ordered Na0.25Li0.75S (space group No. 21) | MACE-MPA-0 (machine-learned potential) | bulk elastic modulus 29 GPa
GaSI (space group No. 31) | PET-OMat-S+D3(BJ) (machine-learned potential) | bulk elastic modulus 17 GPa
Ta3Nb5N6 (space group Amm2) | PBEsol | bulk elastic modulus 313 GPa
Pd4CuAgSn8 (space group C2/m) | PET-OMAD-S (machine-learned potential) | bulk elastic modulus 88 GPa
Hf2Zr4CO2 (space group C2/m) | r2SCAN | bulk elastic modulus 171 GPa
HgZn3SeTe3 (space group R3m) | PET-OMat-S (machine-learned potential) | bulk elastic modulus 41 GPa
HfZrS2Te2 (space group Cm) | rVV10 | bulk elastic modulus 31 GPa
Nb2CN (space group No. 44) | PBEsol (remark: doubtful: it relaxed to a cell whose proportions differ from the given one's by over 8%) | bulk elastic modulus 311 GPa
SrPS4 (space group No. 2) | PET-MAD-S 1.6 (machine-learned potential) | bulk elastic modulus 23 GPa
ZrAuNi4 (space group No. 216) | EAM (force field) | bulk elastic modulus 167 GPa
Ir2CuZn3 (space group No. 10) | PET-OMAD-S (machine-learned potential) | bulk elastic modulus 187 GPa
ordered Zn0.2Hg0.8Se0.2Te0.8 (space group No. 1) | PET-OMat-S+D3(BJ) (machine-learned potential) | bulk elastic modulus 42 GPa